Task: estimate the r2SCAN+rVV10 result for a C atom (bonded to 3 H and Ga; one of 3 alike) of intact adsorbed GaMe3 on GaN(10-10) (clean surface) (coverage 1.01 per nm²) (remark: at best metastable, as a reacted form is lower).
Answer: C–H bond length 1.10 Å, C–Ga bond length 2.03 Å and vertical position with respect to the top non-H surface atom prior to adsorption 2.2 Å

Q: What does r2SCAN+rVV10 give for a C atom (bonded to 2 H and 2 C; one of 2 alike) of intact adsorbed BuOH on (001)-oriented anatase TiO2 after surface hydroxylation (4.7 × 10¹⁴ terminal OH groups/cm²) (coverage 0.78 per nm²) (remark: the real surface's full reconstruction is left out)?
A: The C–H bond length is 1.10 Å, the shortest C-C bond distance is 1.52 Å, the longest C–C bond is 1.53 Å and the vertical position with respect to the top non-H surface atom prior to adsorption is 2.0 Å.

Q: What does r2SCAN+rVV10 give for a C atom (bonded to H, 2 C and Hf; one of 5 alike) of intact adsorbed HfCp(NMe2)3 on clean Cu(100) surface (coverage 0.99 per nm²)?
A: The C–H bond length is 1.08 Å, the shortest C-C bond distance is 1.41 Å, the longest C–C bond is 1.42 Å, the C–Hf bond length is 2.57 Å and the vertical position with respect to the top non-H surface atom prior to adsorption is 5.2 Å.

Q: What does r2SCAN+rVV10 give for a C atom (in C6H19AlN3; bonded to 3 H and N; C-N 1.48 Å; one of 2 alike) of reacted Al(NMe2)3 (turned into C6H19AlN3 (with H from the slab, on O)) on Si(100)-(2×1) with every dimer capped by one OH and one H, the OH groups aligned on one side of the row (coverage 0.85 per nm²) (remark: the surface is metastable, as it has a lower form; other products may be lower)?
A: The C–H bond length is 1.09 Å and the vertical position with respect to the top non-H surface atom prior to adsorption is 1.7 Å.

Q: What does r2SCAN+rVV10 give for a C atom (bonded to 2 H, C and Al; C-C 1.53 Å, C-Al 2.00 Å) of intact adsorbed AlEt3 on β-Si3N4(0001) slab terminated by 6.0 OH and 6.0 NH per square nanometer of surface (coverage 0.67 per nm²) (remark: the surface is metastable, as it has a lower form)?
A: The C–H bond length is 1.10 Å and the vertical position with respect to the top non-H surface atom prior to adsorption is 2.2 Å.

Task: estimate the r2SCAN+rVV10 result for a C atom (bonded to H, N and 2 C; one of 2 alike) of intact adsorbed SiH3(NiPr2) on monoclinic HfO2(-111) fluorinated to 18.3 F atoms/nm² (coverage 0.76 per nm²) (remark: the surface is metastable, as it has a lower form; a bond of the surface opens).
Answer: C–H bond length 1.09 Å, C–N bond length 1.48 Å, bond distance R(C–C) 1.53 Å and vertical position with respect to the top non-H surface atom prior to adsorption 3.1 Å

Q: What does r2SCAN+rVV10 give for a C atom (in C4H10N; bonded to 3 H and C; one of 2 alike) of the adsorbed product of the step SiH2(NEt2)2 → SiH2(NEt2)* + NEt2* on TiN(100) (clean surface) (coverage 0.86 per nm²) (remark: the program warned about the relaxation's electronic state; the product may have lower forms)?
A: The C–H bond length is 1.09 Å, the bond distance R(C–C) is 1.53 Å and the vertical position with respect to the top non-H surface atom prior to adsorption is 3.5 Å.

Task: estimate the r2SCAN+rVV10 result for a C atom (bonded to 3 H and C) of intact adsorbed butanal on clean W(110) surface (coverage 0.88 per nm²).
Answer: C–H bond length 1.09 Å, bond distance R(C–C) 1.52 Å and vertical position with respect to the top non-H surface atom prior to adsorption 4.3 Å

Task: estimate the r2SCAN+rVV10 result for a surface C atom (bonded to H and 3 Si; level with the adsorbate-free surface's top heavy atom) beside reacted HBr (split into Br (on Si) and H (on C)) on 4H-SiC slab with a bare (11-20) face (coverage 0.93 per nm²) (remark: other products may be lower).
Answer: C–H bond length 1.09 Å, d_min(C–Si) 1.82 Å and longest C-Si bond distance 1.98 Å

Task: estimate the r2SCAN+rVV10 result for a C atom (bonded to 2 H and 2 C; one of 2 alike) of intact adsorbed butanal on hydroxylated monoclinic ZrO2(-111), with 4.5 bridging OH per nm² (coverage 0.75 per nm²) (remark: a bond of the surface opens).
Answer: C–H bond length 1.09 Å, shortest C-C bond distance 1.52 Å, longest C–C bond 1.53 Å and vertical position with respect to the top non-H surface atom prior to adsorption 2.6 Å

Task: estimate the r2SCAN+rVV10 result for a C atom (in CH3ClSi; bonded to 3 H and Si) of reacted SiMeCl3 (split into CH3ClSi (on O and Ru) and 2 × Cl (on Ru)) on (0001) face of ruthenium with 25% of its hcp hollows filled by oxygen in a 2×2 superstructure (coverage 0.99 per nm²) (remark: other products may be lower).
Answer: C–H bond length 1.09 Å, C–Si bond length 1.85 Å and vertical position with respect to the top non-H surface atom prior to adsorption 2.5 Å

Task: estimate the r2SCAN+rVV10 result for a C atom (in C10H10O3Y; bonded to H, 2 C and Y; C-C 1.40 Å, C-Y 2.64 Å) of the adsorbed product of the step O-Y(C5H5)2* + O3 → O-Y(C5H5)(C5H5O3)* (earlier: YCp3 binds at O-H and loses Cp as CpH) on SiO2(101) (α-cristobalite, single SiOH: 4.9 nm⁻²) (coverage 0.61 per nm²) (remark: the product may have lower forms).
Answer: C–H bond length 1.08 Å and vertical position with respect to the top non-H surface atom prior to adsorption 3.3 Å

Task: estimate the r2SCAN+rVV10 result for a C atom (bonded to H and 2 C) of intact adsorbed acetylacetone (enol) on hydroxylated α-Al2O3(1-102), with 4.1 terminal OH and 4.1 bridging OH per nm² (coverage 0.82 per nm²) (remark: at best metastable, as a reacted form is lower).
Answer: C–H bond length 1.08 Å, shortest C-C bond distance 1.38 Å, longest C–C bond 1.41 Å and vertical position with respect to the top non-H surface atom prior to adsorption 2.3 Å